DFT results

Q: What does RPBE give for the rhombohedral Fe₂Co₂In (011̄5) surface (R3̄m, No. 166)?
A: The adsorption energy of O by RPBE is -0.392 eV.

Task: estimate the RPBE result for monoclinic TiTa₅C₆ (C2/m, No. 12).
Answer: adsorption energy of O by RPBE -0.302 eV

Task: estimate the RPBE result for the monoclinic Fe₆Ga₂Al (010) surface (C2/m, No. 12).
Answer: adsorption energy of O by RPBE -0.029 eV

Q: What does RPBE give for the hexagonal Cu₂ZrSn (112̄0) surface (P6₃/mmc, No. 194)?
A: The adsorption energy of O by RPBE is -0.96 eV, the adsorption energy of CO by RPBE is -1.15 eV and the adsorption energy of O less that of CO by RPBE is 0.19 eV.